## monoclinic NH4SF3 (C2/m, #12)
r2SCAN+D4 results
mean atomic volume: 13.2 Å³ per atom

## triclinic AgTaCl7 (P-1, #2)
r2SCAN+rVV10 results
remark: the magnetic order is undecided
largest site-resolved magnetic moment: 0.38 Bohr magnetons
spontaneous magnetization: 0.00 T
energy gain of the FM state over the most stable alternative spin configuration: 0.0 meV per magnetic atom

## tetragonal Sr2Pd2Al (I4/mmm, #139)
DFT (r2SCAN) results
crystallographic density Dx: 5.06 g/cm3
cohesive energy of the solid: 3.49 eV per atom
total density of states (TDOS) at EF: 0.587 per eV per atom

## rhombohedral Cs3Hg2MnCl9 (R-3m, #166)
r2SCAN+U+rVV10 results
remark: the magnetic order is undecided
magnetization M: 0.00 Bohr magnetons per atom